DFT results

Q: What does r²SCAN+rVV10 give for Sc4C5 [Pbam, No. 55]?
A: The formation energy is -0.57 eV per atom.